Simulation summary

| crystal | symmetry | case | functional | remark | result |
|---|---|---|---|---|---|
| Ca2Pt4AgSb3 | P-4m2 | - | MS1 | doubtful | density of states within about 0.2 eV of the Fermi energy 0.400 states/eV per atom |
| FeNi₄Zn₃ | P4/mmm | +1% biaxial strain parallel to (001) | PBEsol | - | density of states within about 0.2 eV of the Fermi energy 0.530 states/eV per atom; spin polarisation in the vicinity of the Fermi level -32.29 %; maximum local spin moment 2.619 μB; E_MAE (easy axis > 0) 0.011 meV per atom; K_u 0.158 MJ/m³; M_orb for the most magnetic atomic species 0.062 μB |
| Fe₂Co₃PdNi₂ | Cmmm | - | PBEsol | - | density of states within about 0.2 eV of the Fermi energy 0.831 states/eV per atom; spin polarisation in the vicinity of the Fermi level -60.20 %; maximum local spin moment 2.724 μB; E_MAE (easy axis > 0) 0.011 meV per atom; K_u 0.151 MJ/m³; M_orb for the most magnetic atomic species 0.054 μB |
| HfNiGa | P-62m | - | rev-vdW-DF2 | - | density of states within about 0.2 eV of the Fermi energy 0.327 states/eV per atom |
| copper metagermanate | R3c | - | optB86b-vdW | - | density of states within about 0.2 eV of the Fermi energy 0.449 states/eV per atom; spin polarisation in the vicinity of the Fermi level -95.63 %; maximum local spin moment 0.609 μB |
| CoCu₃Sn₄ | P3̄m1 | - | MVS | - | density of states within about 0.2 eV of the Fermi energy 0.390 states/eV per atom |
| FeMg₆Ge₂ | P6̄2m | -4.5% biaxial strain parallel to (112̄0) | PBEsol | - | density of states within about 0.2 eV of the Fermi energy 0.348 states/eV per atom; spin polarisation in the vicinity of the Fermi level -4.48 %; maximum local spin moment 1.767 μB; ΔE vs. the undeformed cell 32.94 meV per atom; ⟨σ_∥⟩ (tension positive) -6.933 GPa |
| LaZn₂GeC | Cmcm | - | r2SCAN | - | density of states within about 0.2 eV of the Fermi energy 0.410 states/eV per atom |
| Ni₃Ga | I4/mmm | ε_[110] = +1.5%, uniaxial | HSE06 | - | density of states within about 0.2 eV of the Fermi energy 0.453 states/eV per atom; ⟨v_F⟩ 4.713 10⁵ m/s; ΔE vs. the undeformed cell 0.789 meV per atom; uniaxial stress σ (positive in tension) 1.595 GPa |
| La₂Al₂Pb₃Ge | P3m1 | [112̄0] axis strained by +1.6%, remaining dimensions unchanged | PBEsol | - | density of states within about 0.2 eV of the Fermi energy 0.555 states/eV per atom; ΔE vs. the undeformed cell 1.672 meV per atom; uniaxial stress σ (positive in tension) 1.239 GPa |
| NbMo | Pm3̄m | - | PBEsol | - | density of states within about 0.2 eV of the Fermi energy 0.562 states/eV per atom; ⟨v_F⟩ 8.703 10⁵ m/s; relative total energy (Imm2 phase taken as zero) -27.53 meV per atom |
| MgAg₅Al₄ | P4/mmm | - | LDA | doubtful: it relaxed to a cell whose proportions differ from the given one's by over 8% | density of states within about 0.2 eV of the Fermi energy 0.241 states/eV per atom |
| Ba2RuFeO6 | Fm-3m | +1.5% uniaxial strain along [111] | AM05 | - | density of states within about 0.2 eV of the Fermi energy 0.660 states/eV per atom; spin polarisation in the vicinity of the Fermi level 58.64 %; maximum local spin moment 3.631 μB |
| FePtPd3Mn3 | Pmm2 | - | PBEsol | not the ground state | density of states within about 0.2 eV of the Fermi energy 0.925 states/eV per atom; spin polarisation in the vicinity of the Fermi level -30.36 %; maximum local spin moment 3.677 μB |
| BaMnNiP₂ | I4̄m2 | +4.5% shear, axes [001] and [100] | HSE06 | - | density of states within about 0.2 eV of the Fermi energy 0.248 states/eV per atom |
| TaHf₂Se₆ | C2/m | - | MVS | - | density of states within about 0.2 eV of the Fermi energy 0.308 states/eV per atom |
| KFeO₃ | Pm3̄m | lattice fixed to that of KOsO₃ | LDA (VWN) | - | density of states within about 0.2 eV of the Fermi energy 0.389 states/eV per atom; spin polarisation in the vicinity of the Fermi level -50.49 %; maximum local spin moment 2.633 μB |
| LiNi₂As₂ | I4/mmm | - | rSCAN | - | density of states within about 0.2 eV of the Fermi energy 0.542 states/eV per atom |
| CuP₂WSe₆ | C2 | - | rev-vdW-DF2 | doubtful: a missing or small moment may come from starting with too little spin, or none | density of states within about 0.2 eV of the Fermi energy 0.585 states/eV per atom |
| Nb₅W₂ | R3̄m | lattice fixed to that of V₅W₂ | HISS | - | density of states within about 0.2 eV of the Fermi energy 0.607 states/eV per atom |
| HfTe | P6₃/mmc | - | HSE06 | - | density of states within about 0.2 eV of the Fermi energy 0.265 states/eV per atom |
| U₂CoPtSn | Pmc2₁ | - | PBEsol | - | density of states within about 0.2 eV of the Fermi energy 1.976 states/eV per atom; spin polarisation in the vicinity of the Fermi level 65.45 %; maximum local spin moment 1.490 μB |
| Nb₃Cu₄ | I4/mmm | - | PBEsol | - | density of states within about 0.2 eV of the Fermi energy 0.683 states/eV per atom |
| ZnScBi | P4/nmm | - | WC | - | density of states within about 0.2 eV of the Fermi energy 0.544 states/eV per atom |
| Pb₂CrReO₆ | Fm3̄m | - | AM05 | doubtful | density of states within about 0.2 eV of the Fermi energy 0.236 states/eV per atom; spin polarisation in the vicinity of the Fermi level -96.78 %; maximum local spin moment 2.262 μB |
| Be₂SnPbAs₄ | I4̄ | - | PBEsol | - | density of states within about 0.2 eV of the Fermi energy 0.033 states/eV per atom |
| NbIr₂Al | Fm3̄m | - | r2SCAN | - | density of states within about 0.2 eV of the Fermi energy 1.347 states/eV per atom; ⟨v_F⟩ 2.395 10⁵ m/s |
| CoPt3Ni2Si3 | Imm2 | - | HSE06 | - | density of states within about 0.2 eV of the Fermi energy 0.408 states/eV per atom |
| IrAgCu2Al4 | P3m1 | - | mBEEF | - | density of states within about 0.2 eV of the Fermi energy 0.229 states/eV per atom |
| NbMo3Co3 | P-6m2 | -0.75% uniaxial strain along [11-20] | EV93 | - | density of states within about 0.2 eV of the Fermi energy 0.996 states/eV per atom |
| VNi₃ | P6₃/mmc | - | LAK | - | density of states within about 0.2 eV of the Fermi energy 0.797 states/eV per atom |
| V₆W | R3̄ | lattice fixed to that of Ta₆W | vdW-DF2 | - | density of states within about 0.2 eV of the Fermi energy 2.151 states/eV per atom |